First-principles data

Crystal; Space group; System; Method; Surface energy γ [J/m^2]
(001)-oriented TiNiCu2 surface; P4/nmm, No. 129; 10.4 Å film; PBEsol; 2.3